When an m-ZrO2 (001) slab in vacuum (P21/c, 5 cation layers) (clean surface) is calculated with r2SCAN+rVV10 (remark: not checked against measurements), the average Bader charge per cation in cation layer 1 from each surface, both sides averaged is 2.60 e, the average Bader charge per cation in cation layer 2 from each surface, both sides averaged is 2.67 e and the average Bader charge per cation in cation layer 3 from each surface, both sides averaged is 2.67 e.
When NH3 adsorbed on fluorinated rutile SnO2(110) with 4.7 terminal and 4.7 bridging F per nm² (intact molecule, surface coverage 0.78 nm^-2) is calculated with r2SCAN+rVV10 (remark: not checked against measurements; depends on the slab's thickness), the binding energy to the surface (negative if bound) is -1.24 eV.
We ran DFT-LDA on a 4-layer stack of BN in Ab Ba Ab Ba stacking (sites lettered from the bottom, anions in capitals) (remark: not checked against measurements; the LDA lacks long-range dispersion) and found that its Eb per interface is 10.05 meV/Å².
When a Σ5 (001) twist bicrystal of bcc Mo with B at the interface (areal solute density 1.01 atoms/nm²) is calculated with RPBE (remark: the same calculation in r2SCAN missed its lab check), the segregation energy at the most stable site, relative to the most stable site in bulk Mo (negative = bound) is -3.17 eV.
When the aqueous conversion of [Ag(SO4)(H2O)3]⁻ (distorted tetrahedral, singlet, ligand bound by 1 sulfuryl O) to [Ag(SO4)(H2O)2]⁻ (T-shaped, singlet, ligand bound by 1 sulfuryl O) (balanced by liquid water; ligand, in any protonation state: sulfate) is calculated with PBE0-D3(BJ)/SMD//B3LYP-D4 with no outer waters (remark: not checked against measurements; a structure keeps a stray imaginary mode), the standard Gibbs free energy change at 25 °C is -1.2 kJ/mol.
We ran r2SCAN+rVV10 on tetragonal P42/nmc HfO2 with Ti substituting 6.25% of the cations (polar-phase (111) in-plane lattice, ε∥ = +2%, this phase in its lowest-energy epitaxial orientation, single quasirandom Hf30Ti2O64 supercell) (remark: the tetragonal cell is distorted, and is tetragonal only on average) and found that its mean Born dynamical charge of Ti is 5.17 e, its mean Born dynamical charge of Hf is 5.23 e and its mean Born dynamical charge of O is -2.62 e.
We ran r2SCAN+rVV10 on rescaled r2SCAN geometries on B trapped at a vacancy of Al in AlOs (space group Pm-3m) (B coordinated by 8 Os and 6 Al, vacancy formation energy included, B from B2H6 releasing H2, removed Al referenced to elemental Al) (remark: not checked against measurements) and found that its solution energy without ZPE correction is 2.21 eV and its impurity solution energy after r2SCAN zero-point correction is 1.81 eV.
We ran hybrid DFT (HSE06) on a vacancy of Al in theta-Al2O3 (space group C2/m) (charge 0, spin 3/2, on the Al site with 4 O at a mean 1.77 Å, about C2 symmetry, nucleus: O with 3 Al at 1.80 to 1.93 Å, 3.06 Å from the atom with the most spin, mean of 2 alike) (remark: the ground state is unsure) and found that its ¹⁷O principal hyperfine coupling constant (smallest in magnitude) is 9.46 MHz, its ¹⁷O A-tensor eigenvalue of intermediate magnitude is 9.89 MHz, its oxygen-17 hyperfine interaction tensor eigenvalue farthest from zero is -70.1 MHz and its core-polarization contribution to the ¹⁷O isotropic hyperfine coupling constant is 22.5 MHz.
We ran PBEsol (partly with r2SCAN force constants) + T-matrix and Boltzmann transport on silicon substituting for arsenic (Si_As) in cubic AsGa (-1 charge state, 1 × 10²⁰ defects per cm³, excluding phonon scattering by free carriers) (remark: the same calculation in r2SCAN missed its lab check on dopants that give free carriers; the defect's scattering is probably a little low) and found that its lattice contribution to thermal conductivity at 300 K including boundary scattering with Lb = 20 nm is 5.69 W/(m K), its lattice contribution to thermal conductivity at 300 K including boundary scattering with Lb = 100 nm is 12.0 W/(m K) and its lattice contribution to thermal conductivity at 300 K including boundary scattering with Lb = 1000 nm is 22.2 W/(m K).
We ran B3LYP-D4/C-PCM on the intermediate in the aqueous cleavage of the Ga-N bond of Ga(OH)2(H2O)-NHGa(OH)2(H2O) (a cluster model of GaN) by HO2⁻ (keeping its O-O bond) (3 further explicit waters, etchant at 1 mol/L, a path on which the metal first binds the new group; at this point: with the bond whole and a new group other than water on the metal) and found that its distance between the central Ga and the leaving N is 1.953 Å.
We ran ωB97M-V/SMD//B3LYP-D4 on aqueous Si-O scission with H2SO4 as the etching species (Si(OSiH3)2(OH)-OSiH3 cluster for SiO2) (reactants plus 3 explicit H2O, preformed etchant complex conc. 1 M, associative mechanism) (remark: this method missed its lab check) and found that its Gibbs free energy barrier at 25 °C (largest rise from the reactants or any preceding minimum) is 68.5 kJ/mol and its per-bond log10 TST rate (rate in s⁻¹) for 1 M preassociated etchant at T = 25 °C is 0.8.
When the reaction [C6H4N3]* + Ru(tmm)(CO)3 → [C6H4N3]Ru(tmm)(CO)2* + CO (Ru(tmm)(CO)3 = tricarbonyl(trimethylenemethane)ruthenium) at a full inhibitor layer of benzotriazole (bound by benzotriazole + OH* → C6H4N3* + H2O; 2.1 per nm²) on amorphous SiO2 with 4.1 OH per nm² (1.45 nm² cell, gas at 10 Pa) is calculated with transition-state theory on ωB97M-V//r2SCAN+rVV10 (remark: not checked against measurements; from a constrained structure, not a true saddle; one patch of a glass that a learned potential made; the slab has a lower form; the true top may be higher; with estimated vibrations), the Ea(from adsorbed state, 250 °C) in the Arrhenius rate law is 1.05 eV, the log10 of the surface reaction rate constant relative to the adsorbed state, k in s⁻¹, T = 250 °C is 1.8 and the log10 of the probability of reaction per gas-surface collision at 250 °C is -8.4.
We ran DFT (r2SCAN) on Sn at the coincidence interface of Cu(111) with Ru(0001) (substituting on the most compressed Cu site, one solute atom per 0.72 nm², matched at 13:12 surface cells, rotated by 16.1°, Ru strained by -2.7% and -2.7%) (remark: not checked against measurements; an idealized interface, with no sites tried inside the Ru) and found that its solute segregation energy, referenced to a substitutional site in bulk Cu (negative values favour segregation) is 0.08 eV.
We ran r2SCAN+rVV10 on Hf0.5Zr0.5O2 with the monoclinic P21/c structure and 6.25% cationic substitution by Ce (polar-phase (001) in-plane lattice, ε∥ = -1%, this phase in its lowest-energy epitaxial orientation, single quasirandom Hf15Zr15Ce2O64 supercell) and found that its mean Born dynamical charge of Ce is 5.53 e, its mean Born dynamical charge of Hf is 5.22 e, its mean Born dynamical charge of Zr is 5.29 e and its mean Born dynamical charge of O is -2.64 e.
We ran hybrid DFT (HSE06) on a silicon–vacancy defect pair (Si_N–Vac_N) in beta-N4Si3 (at N sites with 3 Si neighbors (average 1.73 Å) and 3 Si neighbors (average 1.74 Å), spin moment 1 μB in the +1 charge state and 0 μB in the 0 charge state, with the 0 charge state in a metastable structure) (remark: from an extrapolated curve; such barriers missed their lab check, and real ones can be far lower) and found that its classical h⁺ capture barrier (CCD curve crossing, q_initial = 0) is 0.40 eV.
When the reaction AlH2(acac)* → AlH(acac)* + H* on Ir(111) (acac: acetylacetonate) is calculated with RPBE//rev-vdW-DF2 (remark: a bond is so stretched that an adsorbate may be little more than its pieces), the activation energy from the adsorbed reactant is 0.11 eV.
When the aqueous cleavage of the Si-N bond of Si(SiH3)(NH2)2-NHSiH3 (a cluster model of silicon-rich nitride) by HF2⁻ (3 additional explicit water molecules, 1 M etchant, associative mechanism) is calculated with ωB97M-V/SMD//B3LYP-D4 (remark: this method missed its lab check), the electronic energy change on forming the reactant complex from the isolated reactants is -46.9 kJ/mol, the electronic energy ΔE of the first TS (formation of the silicon-fluorine bond) with the isolated reactants as zero is -45.1 kJ/mol, the electronic energy of intermediate 1 (adduct) referenced to the infinitely separated reactants is -111.9 kJ/mol, the electronic energy at the second saddle point (forming Si···F bond) with the separated reactants taken as zero is -50.6 kJ/mol, the relative electronic energy of the second intermediate (adduct, separated reactants set to zero) is -85.7 kJ/mol and the electronic energy of TS3 (H transfer) relative to the separated reactants is -54.4 kJ/mol.
We ran r2SCAN with semicore states on a Ga atom (bonded to 4 O at 1.79 to 1.89 Å) in a-GaZnO (Ga:Zn = 2:1) (defect-free quenched configuration #2) (remark: such values missed their lab check; a learned potential made the glass) and found that its gallium-71 quadrupolar coupling C_Q is 17.1 MHz.
When the gas-phase reaction [ZnMe(OtBu)]2 → 2 ZnMe(OtBu) is calculated with a collision-limit estimate on ωB97M-V//PBE0-D3(BJ) (remark: not checked against measurements), the log10 of the upper limit to the high-pressure-limit rate constant (s⁻¹) at 200 °C is 1.8, the log10 of the upper limit to the high-pressure-limit rate constant (s⁻¹) at 300 °C is 4.9 and the log10 of the upper limit to the high-pressure-limit rate constant (s⁻¹) at 400 °C is 7.1.
When rock salt AlN with compensating vacancies on 2.08% of the cation sites and compensating vacancies on 2.08% of the N sites (no external stress, supercell composition Al47N47) is calculated with HSE06 on r2SCAN+rVV10 geometries (remark: not checked against measurements), the ΔEv relative to wurtzite (anion alignment) is -0.39 eV and the lowest unoccupied level relative to that of the wurtzite phase, aligned at the anions is -0.34 eV.
When aqueous-phase [TiO(H3SiO4)(OH)2]− (tetrahedral, singlet, ligand bound by 1 O, protonated at O ×3; ligand, in any protonation state: silicate) is calculated with ωB97M-V/SMD//B3LYP-D4 with no outer waters, the IAO partial charge of Ti is 1.42 e, the IAO charge on the H3SiO4 ligand is -0.62 e, the mean q_IAO per OH ligand is -0.49 e, the IAO partial charge on the oxo oxygen is -0.83 e and the IAO partial charge of the most positively charged hydrogen atom is 0.420 e.
We ran CCSD(T)//PBE0-D3(BJ) on the gas-phase reaction TiCp2Me2 + HF → TiCp2MeF + CH4 (remark: not checked against measurements) and found that its ΔH_298K for the reaction is -187.6 kJ/mol.
We ran PBEsol on r2SCAN+rVV10 geometries on rutile TiO2 with 1 Ti replaced by Sn in a supercell of 8 formula units (-2% biaxially strained (110) layer, C2/m symmetry, axes in the ideal rutile setting, a ≤ b) (remark: not checked against measurements) and found that its a-axis Born effective charge averaged over the O atoms is -2.88 e, its average Born effective charge of O along the b axis is -2.88 e and its average dynamical effective charge of oxygen in the c direction is -3.49 e.
We ran DFT (r2SCAN) on V_O containing one H in amorphous In_2Ga_3Zn_1O_x (H attached to both Ga (1.71 Å) and In (2.01 Å), 2.48 Å from the closest O, charge state q = -1) (remark: a learned potential made the glass; this method's wavenumbers just missed their lab check) and found that its top harmonic frequency among the H vibrations is 1397 cm⁻¹ and its Bader net charge on hydrogen is -0.50 e.